First-principles data

r2SCAN+rVV10 gives KNb₄Sb₅O₁₈ in Cm, monoclinic a ρ of 5.57 g/cc, an energy above the lowest-energy combination of other phases of 32 meV per atom and an E_coh of 5.57 eV per atom.

DFT (r2SCAN) predicts that Hf₂AgN in P6₃/mmc, hexagonal has a ρ of 12.38 g/cc, an E_coh of 6.02 eV per atom and a total density of states (TDOS) at EF of 0.272 per eV per atom.

r2SCAN+rVV10 gives Ta₄BeAl in I422, tetragonal a ρ of 13.28 g/cc, an energy above the lowest-energy combination of other phases of 56 meV per atom, an E_coh of 7.01 eV per atom and a total density of states (TDOS) at EF of 0.51 per eV per atom.

DFT (r2SCAN) gives Ti₆Re₅Ir in Immm, orthorhombic a ρ of 13.09 g/cc, an energy above the lowest-energy combination of other phases of 18 meV per atom, an E_coh of 6.66 eV per atom and a total density of states (TDOS) at EF of 0.57 per eV per atom.

DFT (r2SCAN) gives FeGa₃ (iron trigallide) in P4₂/mnm, tetragonal a ρ of 7.08 g/cc, an energy above the lowest-energy combination of other phases of -18 meV per atom and an E_coh of 3.40 eV per atom.

r2SCAN+rVV10 gives TlPd₂Te₃ in P3̄m1, trigonal a ρ of 8.46 g/cc, an energy above the lowest-energy combination of other phases of -43 meV per atom, an E_coh of 3.51 eV per atom and a total density of states (TDOS) at EF of 0.14 per eV per atom.

DFT (r2SCAN) gives Ti₇TaC₈ in Fm3̄m, cubic a ρ of 6.19 g/cc, an energy above the lowest-energy combination of other phases of -2 meV per atom, an E_coh of 7.32 eV per atom and a total density of states (TDOS) at EF of 0.17 per eV per atom.

r2SCAN+rVV10 gives rock-salt yttrium monosulfide (without spin polarization) a ρ of 4.81 g/cc, an E_coh of 6.02 eV per atom and a total density of states (TDOS) at EF of 0.442 per eV per atom. When YS (Fm-3m) is measured, the density is 4.95 g/cm³.

DFT (r2SCAN) gives Ni5Cu4 in P-3m1 a ρ of 9.27 g/cc, an energy above the lowest-energy combination of other phases of 15 meV per atom, an E_coh of 4.30 eV per atom and a total density of states (TDOS) at EF of 0.79 per eV per atom.

r2SCAN+U+rVV10 predicts that LiFeCl₄ in P2₁/c, monoclinic has a ρ of 2.42 g/cc and an energy above the lowest-energy combination of other phases of 31 meV per atom.

DFT (r2SCAN) predicts that Mg₁₆MnCo₁₅Ge₁₆ in I4̄2m, tetragonal has a ρ of 5.62 g/cc, an energy above the lowest-energy combination of other phases of 16 meV per atom, an E_coh of 3.62 eV per atom and a total density of states (TDOS) at EF of 0.43 per eV per atom.

r2SCAN+rVV10 predicts that La₄SiO₂ in Cmcm, orthorhombic has a ρ of 6.52 g/cc, an energy above the lowest-energy combination of other phases of 58 meV per atom, an E_coh of 5.91 eV per atom and a total density of states (TDOS) at EF of 0.43 per eV per atom.

DFT-PBEsol predicts that pyrite-type rhodium ditelluride has a ρ of 8.96 g/cc, an energy above the lowest-energy combination of other phases of 7 meV per atom and a total density of states (TDOS) at EF of 0.67 per eV per atom. As measured, it has a density of 8.89 g/cm³ (pyrite, polycrystal, X-ray density from lattice parameter).

DFT (r2SCAN) gives Li₂MgVSi₅O₁₃ in P1̄, triclinic a ρ of 2.92 g/cc and an E_coh of 6.02 eV per atom.

r2SCAN+rVV10 gives Ag₃Ge₅P₆ in I4̄3m, cubic a ρ of 5.29 g/cc, an energy above the lowest-energy combination of other phases of -16 meV per atom and an E_coh of 3.70 eV per atom.

r2SCAN+rVV10 predicts that Y3ZrO6 in R-3 has a ρ of 5.25 g/cc, an energy above the lowest-energy combination of other phases of 90 meV per atom and an E_coh of 7.34 eV per atom.